Computed values

- monoclinic AuW7Se16 (Cm, no. 8): r²SCAN+rVV10 theoretical density 8.93 g/cm³, E_hull (compound itself excluded from the hull) 134 meV atom⁻¹, atomisation energy per atom 4.82 eV/atom, density of states at the Fermi level 0.16 per eV per atom
- monoclinic LiMnTiO4 (C2/c, no. 15): r²SCAN+U theoretical density 3.89 g/cm³, E_hull (compound itself excluded from the hull) 26 meV atom⁻¹